First-principles data

According to r2SCAN, the (1 0 0) facet of NbGe2 (niobium digermanide) [Fddd, No. 70] has an electron work function of 4.55 eV.

At the r²SCAN+rVV10 level, the (0001) facet of GeSb2 [P-3m1, No. 164] shows an electron work function of 4.81 eV.

At the r2SCAN level, the (1 0 1) facet of intermetallic Zr5Mo [C2/m, No. 12] shows an electron work function of 3.34 eV.

At the r2SCAN level, the (131) surface of ScGe2 [Cmcm] shows an electron work function of 4.05 eV.

At the PBEsol level, the (1 1 0) facet of dysprosium lead boride Dy3PbB [Pm-3m, No. 221] shows an electron work function of 2.55 eV.

At the PBEsol level, the (0 0 1) facet of intermetallic Ca2Ir2In [Immm, No. 71] shows an electron work function of 2.11 eV.

According to r2SCAN, the (311) surface of LiGa2 [Cmmm] has an electron work function of 3.95 eV.

According to r2SCAN, the (1 0 -1) facet of aluminum molybdenum oxide AlMo3O8 [P-1, No. 2] has an electron work function of 4.53 eV.

According to r2SCAN, the (10-17) surface of CuPdAl2O4 [R-3m] has an electron work function of 4.99 eV.

According to r2SCAN, the (1 0 1) facet of neodymium tantalum nitride Nd4TaN5 [C2/m, No. 12] has an electron work function of 2.00 eV.

According to LDA, the (1 1 1) facet of scandium magnesium carbide Sc3MgC [Pm-3m, No. 221] has an electron work function of 4.01 eV.

According to r2SCAN, the (10-12) surface of MoRuP2 [P63/mmc] has an electron work function of 4.85 eV.